Q: What does Stillinger-Weber (force field) give for ZnCdSeTe (space group Pmm2) (3 + 3 superlattice)?
A: The mean atomic volume is 28.0 Å³ per atom.

Q: What does LDA give for Zn4TeSSe2 (space group P3m1) (superlattice with a 1 + 1 repeat)?
A: The hole eff. mass (directional harmonic avg.) is 0.249 m0.

Task: estimate the LDA result for a 2D sheet of Sb2Se2Te (two monolayers stacked with a 180° twist, selenium above selenium).
Answer: interlayer binding energy E_b of the two sheets 0.105 J m-2

Q: What does r²SCAN give for a sheet of MoSe2 (two layers, turned 180°, Se over Se)?
A: The E_vac − E_VBM is 5.50 eV.

Q: What does GGA-PBEsol give for GaP?
A: The K_0 is 87 GPa.
In experiments on it, the bulk modulus is 88 GPa (293 K).

Q: What does WC give for ordered InP0.5Sb0.5 (space group P-4m2)?
A: The theoretical bandgap energy is 0.00 eV.

Q: What does GGA-PBEsol give for CdMgZn2Se2S2 (space group P3m1) (superlattice with a 2 + 2 repeat)?
A: The mass per unit volume is 4.411 g/cm3, the average nearest-neighbour interatomic distance is 2.414 Å, the lattice parameter a is 4.012 Å, the cell parameter along the c axis is 13.22 Å, the average bond length from S to its 4 closest atoms is 2.437 Å and the average bond length from Se to its 4 closest atoms is 2.495 Å.

Task: estimate the GGA-PBE result for Zn2SeS (space group P3m1) (2 + 2 superlattice).
Answer: hole eff. mass (directional harmonic avg.) 0.328 m0

Task: estimate the GGA-PBEsol result for AgInS2 (space group P-4m2).
Answer: mass per unit volume 5.004 g/cm3, average nearest-neighbour interatomic distance 2.488 Å, lattice parameter a 4.009 Å, cell parameter along the c axis 5.920 Å and average bond length from Ag to its 4 closest atoms 2.500 Å
Experimentally, AgInS2 (chalcopyrite, I-42d) has a density of 5 g/cm³ (low-temperature form).

Q: What does PBE+D3(BJ) give for a 2D sheet of SnS2 (two monolayers stacked with a 180° twist, sulfur above sulfur)?
A: The lattice parameter a is 3.654 Å, the average nearest-neighbour interatomic distance is 2.579 Å, the thickness between the outermost atoms is 9.580 Å and the vertical separation of the two layer centers is 6.612 Å.

Q: What does HSE give for a 2D sheet of CoI2?
A: The net magnetic moment μ is 0.33 Bohr magnetons per atom.

Task: estimate the GGA-PBEsol result for MgZnSn2Se4 (space group Pm) (superlattice with a 2 + 2 repeat).
Answer: hole eff. mass (directional harmonic avg.) 0.488 m0